Simulation summary

crystal & case & functional & remark & Hf 4f7/2 core-level binding energy (CLBE, from the surface's pre-adsorption vacuum level, aligned to one measured peak) [eV] \\
\hline
non-crystalline HfO$_{2}$ carrying 6.7 fluorine atoms per nm² of surface & surface Hf atom (bonded to 3 O and 3 F, and to O of the adsorbate; 2.7 Å below the adsorbate-free surface's top heavy atom) beside intact adsorbed CO2, at a coverage of 0.84/nm² & HSE06 ΔSCF on r²SCAN+rVV10 geometries & its lab check passed, but had no case like this; one small patch, and a learned potential made the glass; the surface is metastable, as it has a lower form; its calibration, in a metal, may not carry over; a bond of the surface opens; less sure for a transition metal in a compound & 22.78 \\